formula	space group	case	functional	result
B-type Tb₂O₃	-	-	PET-OMat corrected by r²SCAN	size of the mean linear thermal expansion from 300 to 1200 K 11.1 10⁻⁶/K; difference between the largest and the smallest expansion along the cell's axes, from 300 K to 1200 K, in dynamics under a potential corrected by DFT 3.3 10⁻⁶/K
LuCuMo₂O₈	#2	temperature: 1200	PET-MAD corrected by r²SCAN	size of the mean linear thermal expansion from 300 to 1200 K 12.0 10⁻⁶/K